With r²SCAN, we obtain for SnFeHf [#189] an elastic constant (C11) of 213 GPa, an elastic constant (C12) of 92.4 GPa, an elastic constant (C13) of 87.1 GPa, an elastic constant (C33) of 166 GPa and an elastic constant (C44) of 91.2 GPa.

With r²SCAN+U, we obtain for AlFeCuO4 [#4] an elastic constant (C11) of 352 GPa, an elastic constant (C12) of 160 GPa, an elastic constant (C13) of 118 GPa, an elastic constant (C22) of 209 GPa, an elastic constant (C23) of 204 GPa and an elastic constant (C33) of 306 GPa.

Calculations on SnPt2Tb [#194] with r²SCAN yield an elastic constant (C11) of 230 GPa, an elastic constant (C12) of 132 GPa, an elastic constant (C13) of 92.6 GPa, an elastic constant (C33) of 196 GPa and an elastic constant (C44) of 53.1 GPa.

Calculations on Hf4Mn [I4/m] with r²SCAN yield an elastic constant (C11) of 176 GPa, an elastic constant (C12) of 98.0 GPa, an elastic constant (C13) of 71.3 GPa, an elastic constant (C33) of 251 GPa, an elastic constant (C44) of 48.8 GPa and an elastic constant (C66) of 55.9 GPa.